the aqueous cleavage of the Y-O bond of YF2(H2O)-OY(OH)2(H2O) (a cluster model of Y2O3) by HF, 3 further explicit waters, etchant at 1 mol/L, a path on which the metal first binds the new group; ωB97M-V/SMD//B3LYP-D4 (remark: this method missed its lab check; the change with temperature is unreliable; the metal has fewer neighbors than in many solids, so may react far more easily than its film; the metal may hold too few waters; ωB97M-V's barriers on metals are below measured ones; forms with a further bridge, which can be much lower, were left out); Gibbs energy of activation at 80 °C taken as the largest increase from the reactants or any preceding minimum: 36.1 kJ/mol; common logarithm of the transition-state theory (TST) rate per bond per second in 1 molar etchant at 80 °C: 7.5
isolated P adatom on the bare MgO(100) surface; r2SCAN+rVV10; nearest-neighbor O distance at the lowest-energy site: 1.77 Å; height above the topmost atom of the clean surface at the most stable adsorption site: 1.78 Å; Bader charge at the most stable site: -0.16 e; unsigned Hirshfeld spin moment of the adatom in its ground-state adsorption site: 0.71 μB
amorphous 1:3:6 indium-gallium-zinc oxide, O atom (bonded to 1 Ga and 2 Zn; 3.12 Å from the defect) (the lower in shift of 2 such) at interstitial H (charge -1; as H on metal; nearest metals Zn at 1.7 Å, Zn at 1.7 Å, Zn at 3.1 Å, Zn at 3.1 Å and Zn at 3.3 Å); r2SCAN (remark: not checked against measurements; a learned potential made the glass; usually not the lowest form at this charge; without the cell's charged background, about 0.2 eV higher per unit of positive charge; with the core hole its sign may differ); initial-state oxygen 1s core-electron binding energy minus its mean value in the film without defects: -0.20 eV; initial-state oxygen 1s core-electron binding energy minus that of the same atom without the defect: -0.10 eV
C on Si's site near the interface of SiO2 on the polar faces of 4H-SiC (model 3), 1.6 Å into the 4H-SiC from interface 2, the C face, (000-1), of 4H-SiC against SiO2, at a site bonded to 4 C; HSE06 (remark: one site in one model; one charge is only metastable; includes a wider rearrangement of the stack; this method missed its lab check); (0/-2) charge transition level above the VBM of 4H-SiC: 3.36 eV; 0/-2 defect level measured down from the conduction-band bottom of 4H-SiC: -0.23 eV; 0/-2 trap level above the valence band edge of amorphous SiO₂: 6.02 eV; (0/-2) charge transition level below the CBM of amorphous SiO₂: 1.45 eV
product complex of the gas-phase ligand exchange W((CH3)3CN)2(N(CH3)2)2 + AlH3 → WH((CH3)3CN)2(N(CH3)2) + AlH2(N(CH3)2), calculated as a singlet; ωB97X-D3(BJ); Al-N internuclear distance for the bond formed in going from reactants to products: 1.92 Å; Mayer bond order (MBO) of the Al–N bond created during the reaction: 0.68
an extra Au atom in amorphous SiO2, charge +1, mean over cells; PBEsol on r2SCAN geometries (remark: the same calculation in r2SCAN missed its lab check; a learned potential made the glass); energy barrier to migrate 10 Å from the most stable site: 1.05 eV
m-HfO₂, Sn–O complex (Sn_Hf–Oᵢ), spin-1/2 center with charge -1 and roughly C1 symmetry; DD-PBE0 on HSE06 geometries (remark: this charge is never the stable one); total spin population on the Hf atoms: -0.04 electrons; total spin population on the O atoms: 1.04 electrons; total spin population on the Sn atoms: 0.00 electrons
uncovered (111) face of palladium, surface Pd atom (bonded to 9 Pd, and to C of the adsorbate; 0.1 Å above the adsorbate-free surface's top heavy atom) beside reacted MgCp2 (split into C5H5Mg (on Pd) and C5H5 (on Pd)), adsorbed at a surface density of 0.95 × 10¹⁴ per cm²; r2SCAN ΔSCF on r2SCAN+rVV10 geometries (remark: its lab check passed, but had no case like this; other products may be lower); BE(Pd 3d5/2) relative to the Fermi edge with single-line experimental calibration: 335.70 eV; palladium 3d5/2 core-electron binding energy shift (ΔCEBE) from the same level in the substrate: 0.61 eV; initial-state contribution to the Pd 3d5/2 core-level shift relative to the substrate peak: 0.20 eV; Pd 3d5/2 final-state shift vs. the substrate line: 0.41 eV
amorphous In-Zn oxide (In:Zn = 2:1), O atom (bonded to 1 In and 3 Zn; 2.59 Å from the defect) at interstitial H (charge -1; as H on metal; nearest metals In at 1.8 Å, Zn at 2.2 Å, Zn at 2.5 Å, In at 2.7 Å and In at 3.0 Å); r2SCAN (remark: such values missed their lab check; a learned potential made the glass; usually not the lowest form at this charge; includes a lasting rearrangement of the glass); ¹⁷O quadrupole coupling constant (C_Q): 1.70 MHz; asymmetry parameter η of the electric field gradient tensor: 0.63
the reaction CoCp(CO)2* → Co(CO)2* + (Cp)* on Si-terminated CoSi2(111) precovered with 8.1 Cl per nm², 1.49 nm² cell; rev-vdW-DF2 (remark: this method missed its lab check on clean surfaces' barriers; the surface itself rearranges; a lower path may have been missed; only an estimate, as no saddle converged; DFT didn't follow the whole path); barrier height from the adsorbed reactant to the transition state: 2.22 eV; apparent activation barrier, referenced to the gas-phase reactant: 1.75 eV
β-Si₃N₄(0001) with NH₂ and NH coverages of 6.0 and 6.0 nm⁻², band of the N-C stretch of CH3 bonded to N (mixed with the C-C stretch of CH3 bonded to C; the 3rd highest in wavenumber of 3 such; 2 modes per cell) at the reacting site after the step N-H* + Hf(NEtMe)4 → N-Hf(NEtMe)3* + HNEtMe, slab model with a cell area of 1.5 nm²; PBEsol (remark: such values missed their lab check in r2SCAN+rVV10; the product may have lower forms); harmonic band position averaged over modes with intensities as weights: 990 cm-1
InP (space group F4̄3m), In substituting for P at the core of the In-core 30° Shockley partial, Burgers vector 1/6⟨112⟩, line along ⟨110⟩, glide plane (111), core structure: glide set, with its core atoms paired along the line, one defect per 16.7 Å of line; HSE06 on r2SCAN geometries (remark: the same calculation in r2SCAN missed its lab check in Si); defect–dislocation binding energy at E_F = E_V + 0.83 eV, positive for attraction: 1.29 eV; defect–dislocation binding energy at E_F = E_V + 1.33 eV, positive for attraction: 0.90 eV